Calculated properties

DFT (r2SCAN) run on Sr13Al6Ge8O in C2/m finished: 2p-projected electron count per O site in the occupied bands = 5.4, band center ε_2p − E_F of occupied O states = -3.75 eV